DFT results

Task: estimate the RPBE result for C on Si's site in ZrSi [Cmcm] (remark: not checked against measurements).
Answer: formation energy relative to the most stable C site in the extreme Zr-rich limit, where a native defect has zero formation energy 0.00 eV, formation energy relative to the most stable C site in the extreme Si-rich limit, where a native defect has zero formation energy 1.70 eV and defect formation energy relative to the lowest-energy C site, with chemical potentials halfway between their extremes 0.00 eV

Task: estimate the ωB97X-D3(BJ) result for gaseous Al(CH3)2Cp.
Answer: electric dipole moment 0.93 D

Task: estimate the ωB97M-V without VV10//ωB97X-D3(BJ) result for gaseous Si(NH2)2 (name: diamidosilicon).
Answer: electric dipole moment 2.02 D

Q: What does r²SCAN + harmonic transition-state theory give for Cl(i) diffusion in tetragonal copper dialuminide [I4/mcm, #140] (along the [001] axis of maximum diffusivity) (remark: not checked against measurements; most of the impurity would be trapped at vacancies, so a measured diffusivity would be lower)?
A: The log10 of the diffusion coefficient in m²/s at 100 °C is -21.8, the log10 of the diffusion coefficient in m²/s at 400 °C is -14.9, the log10 of the diffusion coefficient in m²/s at 800 °C is -11.7, the effective activation energy of diffusivity, −kB d(ln D)/d(1/T), at 400 °C is 1.15 eV and the common logarithm of the diffusion frequency factor D₀ in m²/s at 400 °C is -6.3.